DFT results

Bi3Sb5O14 (P1) by DFT-PBEsol -> E_form -1.31 eV atom⁻¹
molybdenum digermanide (MoGe2) (P6222, no. 180) by vdW-DF3-opt1 -> E_form -0.12 eV atom⁻¹
Ge3Te4 (R-3m, no. 166), isolated sheet, number of layers: 1 by DFT (LDA) (remark: doubtful: it includes the strain energy of another functional's geometry) -> E_form -0.01 eV atom⁻¹
Zn2Ag2CaBa (P-3m1, no. 164) by GAM (remark: doubtful: it includes the strain energy of another functional's geometry) -> E_form 0.02 eV atom⁻¹
La3Au2Ag3 (P-62m) by PET-MAD-S 1.6 (machine-learned potential) -> E_form -0.53 eV atom⁻¹
GaAlSr4Te8 (Pm, no. 6) by DFT-HSE06 (remark: doubtful: it includes the strain energy of another functional's geometry) -> E_form -1.24 eV atom⁻¹
CuSbSF2 (Cmcm, no. 63) by WC (remark: doubtful: it includes the strain energy of another functional's geometry) -> E_form -1.18 eV atom⁻¹
Pt2SnSTe4Se (Cm, no. 8) by HSE06+D3(BJ) (remark: doubtful: it includes the strain energy of another functional's geometry) -> E_form -0.35 eV atom⁻¹
Ag2CaBaAs2 (P-3m1, no. 164) by optB88-vdW (remark: doubtful: it includes the strain energy of another functional's geometry) -> E_form -0.88 eV atom⁻¹
CaTaNb2O8 (Cm) by DFT-r2SCAN -> E_form -3.03 eV atom⁻¹
Ni6TiSi3Ge (Amm2) by r2SCAN-L (remark: doubtful: it includes the strain energy of another functional's geometry) -> E_form -0.47 eV atom⁻¹
CoZrScGe2 (C2/m, no. 12) by DFT-PBEsol -> E_form -0.84 eV atom⁻¹
La3Mg4 (I4/mmm, no. 139) by MACE-MPA-0 (machine-learned potential) -> E_form -0.05 eV atom⁻¹
HfSc2Mg (R-3m, no. 166) by PET-OMat-S (machine-learned potential) -> E_form 0.01 eV atom⁻¹
ordered InAs0.8Sb0.2 (Imm2, no. 44) by r2SCAN+SOC (remark: doubtful: it includes the strain energy of another functional's geometry) -> E_form -0.35 eV atom⁻¹
ordered Zr0.25Ti0.75Pd3 (P-3m1, no. 164) by r2SCAN+SOC -> E_form -0.70 eV atom⁻¹